SrPt4As6 (space group C2/c) by GW (G0W0@HSE06) => calculated direct gap Eg^dir 0.52 eV, calculated band gap including spin-orbit coupling 0.49 eV, calculated min. direct gap (incl. SOC) 0.56 eV
monoclinic InAgSeS (space group Cc) by GW (G0W0@r2SCAN) => calculated direct gap Eg^dir 1.42 eV, calculated band gap including spin-orbit coupling 1.41 eV, calculated min. direct gap (incl. SOC) 1.41 eV
monoclinic Hg3Tl2S4 (space group C2/c), geometry: r2SCAN-rVV10 by G0W0@r2SCAN => calculated direct gap Eg^dir 2.65 eV
orthorhombic TiFe2O4 (space group Imma) by r2SCAN+U => calculated direct gap Eg^dir 1.05 eV; vs measured: TiFe2O4 (Fd-3m): band gap = 2.12 eV
tetragonal BeCu2SiSe4 (space group I-42m) by GW (G0W0@r2SCAN) => calculated direct gap Eg^dir 1.89 eV, quasiparticle residue at the top of the valence band 0.73, quasiparticle weight at the conduction band minimum 0.78, calculated band gap including spin-orbit coupling 1.84 eV, calculated min. direct gap (incl. SOC) 1.84 eV
hexagonal V2Sr3O3S4 (space group P63) by HSE06 => calculated direct gap Eg^dir 2.06 eV
tetragonal Cu2CeLaO2S2 (space group P4mm) by HSE06 => calculated direct gap Eg^dir 2.70 eV
AgGaTeSe (space group Cc) by GW (G0W0@r2SCAN) => calculated direct gap Eg^dir 1.49 eV, calculated band gap including spin-orbit coupling 1.40 eV, calculated min. direct gap (incl. SOC) 1.40 eV